Computed values

crystal	space group	expt.	functional	formation energy [eV/atom]
La4PS3	I4/mmm	-	DFT (r2SCAN)	-2.3
Sc4In2O	#139	-	DFT (r2SCAN)	-1.3
Fe2TiSi	Fm-3m	-	DFT (r2SCAN)	-0.5
Zr2Nb2C3	#12	-	DFT (r2SCAN)	-0.8
SrAuIn4	#63	-	DFT (r2SCAN)	-0.5
ZrCuGe2	#129	-	DFT (r2SCAN)	-0.5
BaAs2P	#12	-	DFT (r2SCAN)	-0.8
6R-CaSi2	-	formation enthalpy = -151.04 kJ/mol, or -0.52181 eV/atom	DFT (r2SCAN)	-0.4